{"formula": "clean (110) surface of tungsten", "case": "surface W atom (bonded to 2 H and 10 W; level with the adsorbate-free surface's top heavy atom) beside reacted H2 (split into 2 × H (on W)), surface coverage 0.88 nm⁻²", "xc": "PBEsol ΔSCF on r2SCAN+rVV10 geometries", "remark": "its lab check passed, but had no case like this; other products may be lower", "W 4f7/2 core-electron binding energy (CEBE) from E_F on a scale anchored to one measured line [eV]": 31.25, "W 4f7/2 CLS relative to the substrate component [eV]": -0.14}